{"compound": "monoclinic NiCoP4O12 (nickel cobalt cyclotetraphosphate)", "space_group": "C2/c", "method": "r2SCAN+U and HSE06", "ε∞": 2.69, "ε_ionic": 2.94, "optical index n": 1.64, "birefringence": 0.021, "optical reflectivity at photon energies below Eg": 0.059, "electronic polarisability [Å³ per formula unit]": 18.2}
{"compound": "BaZnF4", "space_group": "Cmc21", "method": "r2SCAN", "ε∞": 2.41, "ε_ionic": 9.70, "optical index n": 1.55, "birefringence": 0.032, "optical reflectivity at photon energies below Eg": 0.047, "electronic polarisability [Å³ per formula unit]": 6.78, "experiment": "refractive index 1.499 (at 1060 nm, least principal value)"}
{"compound": "CdC10N2H8Br2", "space_group": "Cmmm", "method": "r2SCAN and r2SCAN+rVV10", "remark": "has imaginary modes", "ε∞": 3.26, "optical index n": 1.81, "birefringence": 0.343, "optical reflectivity at photon energies below Eg": 0.082, "electronic polarisability [Å³ per formula unit]": 28.9, "highest polar LO phonon frequency [cm⁻¹]": 3205}
{"compound": "rhombohedral Au3AsS3", "space_group": "R3c", "method": "r2SCAN", "ε∞": 8.58, "ε_ionic": 0.75, "optical index n": 2.93, "birefringence": 0.062, "optical reflectivity at photon energies below Eg": 0.241, "electronic polarisability [Å³ per formula unit]": 26.6}
{"compound": "MgHgSeS", "space_group": "R3m", "method": "HSE06", "ε∞": 6.03, "optical index n": 2.46, "birefringence": 0.131, "optical reflectivity at photon energies below Eg": 0.177, "electronic polarisability [Å³ per formula unit]": 15.3}
{"compound": "AgSb2F11", "space_group": "I4/mcm", "method": "HSE06", "ε∞": 2.10, "optical index n": 1.45, "birefringence": 0.019, "optical reflectivity at photon energies below Eg": 0.034, "electronic polarisability [Å³ per formula unit]": 14.0}
{"compound": "tetragonal PtSe", "space_group": "P4_2/mmc", "method": "HSE06", "ε∞": 11.3, "optical index n": 3.37, "birefringence": 0.676, "optical reflectivity at photon energies below Eg": 0.294, "electronic polarisability [Å³ per formula unit]": 8.01}
{"compound": "ZnSc2Se4 spinel", "method": "HSE06", "ε∞": 7.19, "optical index n": 2.68, "birefringence": 0.000, "optical reflectivity at photon energies below Eg": 0.209, "electronic polarisability [Å³ per formula unit]": 26.8}
{"compound": "GdOCl", "space_group": "P4/nmm", "method": "HSE06", "ε∞": 3.97, "optical index n": 1.99, "birefringence": 0.060, "optical reflectivity at photon energies below Eg": 0.110, "electronic polarisability [Å³ per formula unit]": 6.22}
{"compound": "Mg30CdZnO32", "space_group": "P4/mmm", "method": "r2SCAN", "ε∞": 3.11, "ε_ionic": 7.47, "optical index n": 1.76, "birefringence": 0.007, "optical reflectivity at photon energies below Eg": 0.076, "electronic polarisability [Å³ per formula unit]": 59.7}
{"compound": "monoclinic CaMn3O5", "space_group": "P2_1/m", "method": "HSE06", "ε∞": 15.0, "optical index n": 3.87, "birefringence": 3.484, "optical reflectivity at photon energies below Eg": 0.347, "electronic polarisability [Å³ per formula unit]": 19.5}
{"compound": "TlGe3TaO9", "space_group": "P-6c2", "method": "r2SCAN", "ε∞": 3.38, "ε_ionic": 9.75, "optical index n": 1.84, "birefringence": 0.021, "optical reflectivity at photon energies below Eg": 0.087, "electronic polarisability [Å³ per formula unit]": 23.2}
{"compound": "orthorhombic KN5 (potassium pentazolate)", "space_group": "Pnma", "method": "HSE06", "ε∞": 2.20, "optical index n": 1.48, "birefringence": 0.126, "optical reflectivity at photon energies below Eg": 0.038, "electronic polarisability [Å³ per formula unit]": 6.29}
{"compound": "monoclinic AgSnGeO5", "space_group": "C2/c", "method": "r2SCAN and HSE06", "remark": "has imaginary modes", "ε∞": 4.59, "optical index n": 2.14, "birefringence": 0.401, "optical reflectivity at photon energies below Eg": 0.132, "electronic polarisability [Å³ per formula unit]": 13.1, "highest polar LO phonon frequency [cm⁻¹]": 851}
{"compound": "monoclinic Cr4OF11", "space_group": "P2", "method": "HSE06", "ε∞": 2.96, "optical index n": 1.72, "birefringence": 0.234, "optical reflectivity at photon energies below Eg": 0.070, "electronic polarisability [Å³ per formula unit]": 17.2}
{"compound": "rhombohedral ZnZr(SO4)3", "space_group": "R3c", "method": "HSE06", "ε∞": 2.54, "optical index n": 1.59, "birefringence": 0.020, "optical reflectivity at photon energies below Eg": 0.052, "electronic polarisability [Å³ per formula unit]": 20.2}